SiHMe3 adsorbed on bare monoclinic HfO2(-111), coverage 0.76 per nm², intact / rev-vdW-DF2//r2SCAN+rVV10 (remark: not checked against measurements) / adsorption energy (negative if bound): -0.75 eV